Simulation summary

Within HSE06 ΔSCF on r2SCAN+rVV10 geometries, a surface Zr atom (bonded to 6 O, and to N of the adsorbate; 0.8 Å below the adsorbate-free surface's top heavy atom) beside intact adsorbed SiMe2(NMe2)2 on bare (1̄11) surface of monoclinic ZrO₂ (θ = 0.75 nm⁻²) (remark: its lab check passed, but had no case like this; less sure for a transition metal in a compound) is found to have a XPS chemical shift of Zr 3d5/2 from the substrate component of -0.14 eV.

Within r2SCAN ΔSCF on r2SCAN+rVV10 geometries, a Zr atom (in C7H13N2Zr; bonded to 2 N and 5 C, and to O of the surface) of the adsorbed product of the step O-Zr(C5H5)(NMe2)2* + NH3 → O-Zr(C5H5)(NH2)(NMe2)* + HNMe2 (earlier: ZrCp(NMe2)3 binds at O-H and loses NMe2 as HNMe2) on α-cristobalite SiO2(101) with 4.9 single silanols per nm² (coverage 0.61 per nm²) (remark: not checked against measurements; the product may have lower forms; less sure for a transition metal in a compound) is found to have a core-level Zr 3d5/2 binding-energy shift (relative to Zr bonded to 3 N and 5 C in gaseous ZrCp(NMe2)3) of 1.05 eV, an initial-state part of the Zr 3d5/2 shift (relative to Zr bonded to 3 N and 5 C in gaseous ZrCp(NMe2)3) of 1.34 eV and a final-state (screening) part of the Zr 3d5/2 shift (relative to Zr bonded to 3 N and 5 C in gaseous ZrCp(NMe2)3) of -0.29 eV.

Within PBEsol ΔSCF on r2SCAN+rVV10 geometries, a Zr atom (bonded to 4 Cl, and to 2 O of the surface) of intact adsorbed ZrCl4 on OH/H-terminated Si(100)-(2×1) (one of each per dimer, all OH on the same side of the dimer row) (θ = 0.85 nm⁻²) (remark: not checked against measurements; less sure, as electrons probably drifted into a level that the hole pulls down; less sure for a transition metal in a compound) is found to have a Zr 3d5/2 binding energy shift relative to Zr bonded to 4 Cl in gas-phase ZrCl₄ of -2.71 eV.

Within HSE06 ΔSCF on r2SCAN+rVV10 geometries, a Zr atom (bonded to 4 N, and to O of the surface) of intact adsorbed Zr(NEtMe)4 on hydroxylated α-Al2O3(0001), with 15.3 bridging OH per nm² (coverage 0.73 per nm²) (remark: not checked against measurements; less sure for a transition metal in a compound) is found to have a core-level Zr 3d5/2 binding-energy shift (relative to Zr bonded to 4 N in gaseous Zr(NEtMe)4) of -0.36 eV.

A Zr atom (bonded to 4 Cl, and to O of the surface) of intact adsorbed ZrCl4 on bare MgO(100) surface (θ = 0.71 nm⁻²) was studied in HSE06 ΔSCF on r2SCAN+rVV10 geometries (remark: not checked against measurements; a bond of the surface opens; less sure, as electrons probably drifted into a level that the hole pulls down; less sure for a transition metal in a compound), where its Zr 3d5/2 binding energy shift relative to Zr bonded to 4 Cl in gas-phase ZrCl₄ equals -2.40 eV.